DFT results

tetragonal CuMg₂AlTe₄(101) slab (space group I4̄) by r²SCAN+rVV10 => specific surface energy 0.62 J m⁻²
tetragonal TiPd₂(001) slab (space group I4/mmm) by r2SCAN => specific surface energy 1.80 J m⁻²
orthorhombic Hf₃Ni₄Si₄(015) slab (space group Immm), spin-paired calculation by r2SCAN => specific surface energy 2.22 J m⁻²
monoclinic Li₃Ga₅N₆(001) slab (space group Cm) by r2SCAN (remark: may be polar) => specific surface energy 0.92 J m⁻²
orthorhombic CaTiN₂(010) slab (space group Cmc2₁) by r2SCAN => specific surface energy 1.26 J m⁻²
monoclinic K₂Mo₂O₇ (potassium dimolybdate) (space group C2/m), (021) facet by r2SCAN (remark: perhaps lowered by a distortion) => specific surface energy 0.22 J m⁻²
orthorhombic Y₃BO₆ (yttrium oxyborate) (space group Cmc2₁), (021) facet by r2SCAN => specific surface energy 0.97 J m⁻²
trigonal Fe₈Ga(101̄3) slab (space group P3̄m1) by r2SCAN => specific surface energy 2.39 J m⁻²
hexagonal Mn₂Ni₃Ga(112̄1) slab (space group P6₃/mmc) by r2SCAN => specific surface energy 2.02 J m⁻²
monoclinic Li₂CaMgAl₂N₄(101) slab (space group P2₁) by r2SCAN => specific surface energy 1.20 J m⁻²
trigonal Zn₂NCl(0001) slab (space group P3̄m1) by r²SCAN+D4 => specific surface energy 0.10 J m⁻²
trigonal YAg₃Sc₂S₆(21̄1̄2) slab (space group P31m) by r2SCAN => specific surface energy 0.51 J m⁻²